[HSE06 hybrid DFT] Nb₅WMn₄(1 1 0) surface in P4/mmm, 8.7 Å thick film (remark: doubtful): magnetic moment = 0.6 μB per atom
[r²SCAN+rVV10] TiSn2PtSe8 in P1, neutral Sn vacancy (site 2 of 2), 24-atom cell: near-Fermi-level density of states (DOS, window half-width ≈ 0.4 eV) = 0.145 states/eV per atom
[HSE06 hybrid DFT] Sr5Ag3 in Fmmm, Ba substituting for Sr (4-fold site), 1 in 20: near-Fermi-level density of states (DOS, window half-width ≈ 0.4 eV) = 0.613 states/eV per atom
[r2SCAN meta-GGA] CsCu₄S₃ in P4/mmm, neutral missing copper atom, periodic cell with 32 atoms: near-Fermi-level density of states (DOS, window half-width ≈ 0.4 eV) = 0.556 states/eV per atom
[AM05] ordered Sn₀.₅Si₀.₅O₂ in C222₁: electron effective mass = 0.57 m0
[r²SCAN+D4] RbK₂Bi(112̄0) surface in P6̄m2, 6.2 Å thick film: CBM depth below vacuum = 1.8 eV
[DFT (PBEsol)] In₂Ga₄P₃As₃ in P1, neutral arsenic-on-indium antisite (next to 4 As), 24-atom host supercell, chemical potentials taken from the elemental phases: defect formation energy = 1.4 eV
[EAM (force field)] Ta₇Mo in R3̄m: lowest optical-branch frequency at the BZ center (negative for an imaginary mode) = 82.40 cm⁻¹
[HSE06 hybrid DFT] ordered W₀.₅Mo₀.₅AlN₂(112̄0) surface in P3m1, 7.5 Å thick film (remark: doubtful: it includes the strain energy of another functional's geometry): surface formation energy = 1.6 J m⁻²
[HSE06 hybrid DFT] RuCoCu2Al6 in P3m1, neutral Al vacancy (site 4 of 6), 40-atom cell: near-Fermi-level density of states (DOS, window half-width ≈ 0.4 eV) = 0.299 states/eV per atom
[r2SCAN meta-GGA] ZrNbMn₄ in F4̄3m, neutral manganese-on-zirconium antisite, 24-atom host supercell, chemical potentials taken from the elemental phases: defect formation energy = 1.1 eV
[r²SCAN+SOC] RhPtGe in F4̄3m: ΔH_f = -0.5 eV/atom
[HSE06 hybrid DFT] RbBe₄As₃ in P4/mmm, neutral missing beryllium atom, periodic cell with 32 atoms (remark: doubtful): calculated maximum bandgap in the neighbourhood of the Fermi energy = 0.627 eV
[HISS+SOC] BaTiO3 in C2/c, (110) surface, 15.1 Å film: calculated band gap = 5.9 eV [expt.: BaTiO3 (P4mm): band gap 3.2 eV (undoped)]
[r2SCAN meta-GGA] Sc₃AsTe in P2₁/m, lanthanum substituting for scandium (12-fold site), 1 of 18 replaced: lattice parameter along the a axis = 6.489 Å, length of lattice vector b = 4.007 Å, c-axis length = 8.969 Å, ⟨d_NN⟩ (dopant site, 12-fold coordination) = 3.398 Å, ΔV/V (per-atom volumes) = 2.507 %
[PET-OMat-S (machine-learned potential)] La2PdN2 in I4/mmm: G_Hill = 50.76 GPa, VRH Young's modulus = 130.3 GPa, C11 = 173.8 GPa, C12 = 69.57 GPa, C13 = 38.11 GPa, C33 = 269.7 GPa